Simulation summary

Si2C3 [Imma], under biaxial strain of +2.4% in the (010) plane, other dimensions fixed
functional: r2SCAN+D3(BJ)-ATM
ΔE vs. the undeformed cell: 23.85 meV per atom
average in-plane stress (tensile positive): 13.63 GPa

Cu3Sn [P6_3/mmc], -2.4% biaxial strain parallel to (11-20)
functional: PBEsol
ΔE vs. the undeformed cell: 8.240 meV per atom
average in-plane stress (tensile positive): -4.300 GPa

Anh-B (Mg14Si5O24), -1% biaxial strain parallel to (001)
functional: r²SCAN
ΔE vs. the undeformed cell: 2.178 meV per atom
average in-plane stress (tensile positive): -3.634 GPa

Y4Ir3Au [P4/mmm], uniaxial strain ε = +2% along [100]
functional: r²SCAN
ΔE vs. the undeformed cell: 2.327 meV per atom
longitudinal stress in uniaxial tension (+) or compression (−): 1.150 GPa

K2TeBrCl5 [I4mm], uniaxial strain ε = -2.4% along [100]
functional: PBEsol
ΔE vs. the undeformed cell: 1.569 meV per atom
longitudinal stress in uniaxial tension (+) or compression (−): -0.561 GPa

CeNi2P2 [I4/mmm], under biaxial strain of +1.6% in the (100) plane, other dimensions fixed
functional: r²SCAN
ΔE vs. the undeformed cell: 7.214 meV per atom
average in-plane stress (tensile positive): 4.916 GPa

Cd4SeTeS2 [Amm2], +0.8% biaxial strain in the (100) plane
functional: PBEsol
ΔE vs. the undeformed cell: 0.769 meV per atom
average in-plane stress (tensile positive): 0.653 GPa

Ge2N2O [Cmc2_1], uniaxial ε_[010] = +2%, ε⊥ = 0
functional: PBEsol
ΔE vs. the undeformed cell: 2.443 meV per atom
longitudinal stress in uniaxial tension (+) or compression (−): 3.357 GPa

Rh4CuAl5 [P4/mmm], +1.2% biaxial strain parallel to (001)
functional: PET-OMat-S (machine-learned potential)
ΔE vs. the undeformed cell: 2.459 meV per atom
average in-plane stress (tensile positive): 2.358 GPa

Si3C4 [C2/m], sheared by +1.5% between the [100] and [010] axes
functional: PET-OMat-S (machine-learned potential)
ΔE vs. the undeformed cell: 1.235 meV per atom
τ_shear: 2.660 GPa

BeCdZnSe3 [Imm2], uniaxial strain ε = -3.6% along [010]
functional: r²SCAN
ΔE vs. the undeformed cell: 7.854 meV per atom
longitudinal stress in uniaxial tension (+) or compression (−): -3.056 GPa

Hf4MnRh3 [P4/mmm], uniaxial strain ε = +1.6% along [110]
functional: PET-OMAD-S (machine-learned potential)
ΔE vs. the undeformed cell: 2.047 meV per atom
longitudinal stress in uniaxial tension (+) or compression (−): 2.552 GPa

TiCo2NiSi5 [P3m1], +1.6% uniaxial strain along [11-20]
functional: GFN1-xTB (tight binding)
ΔE vs. the undeformed cell: 1.695 meV per atom
longitudinal stress in uniaxial tension (+) or compression (−): 2.374 GPa

gamma-GaSe [R3m], +1.6% uniaxial strain along [1-100]
functional: rev-vdW-DF2
ΔE vs. the undeformed cell: 1.468 meV per atom
longitudinal stress in uniaxial tension (+) or compression (−): 1.271 GPa

Ba3IrO6 [C2/m], -2.4% biaxial strain in the (010) plane
functional: MACE-MPA-0 (machine-learned potential)
ΔE vs. the undeformed cell: 7.984 meV per atom
average in-plane stress (tensile positive): -3.198 GPa

tetragonal BaTiO3 [P4mm], +2.4% uniaxial strain along [110]
functional: CHGNet 0.3.0 (machine-learned potential)
ΔE vs. the undeformed cell: 4.915 meV per atom
longitudinal stress in uniaxial tension (+) or compression (−): 4.853 GPa